## Zn-on-Ga substitution near the Si3N4/polar GaN interfaces, 3.5 Å into the GaN from interface 1, the Ga face, (0001), of GaN against Si3N4
r²SCAN results
remark: one site in one model; shallow levels aren't counted
stable charge state across the GaN band gap: -1 e